Computed values

Ge4SeSnTe4 (R3m, #160), As_Te center
functional: derived from HSE06, and from a hydrogen-like model (on r2SCAN's band mass), and from the study of a defect (r2SCAN, against HSE06's band edges)
formation energy of ionised As at the valence-band top: 0.56 eV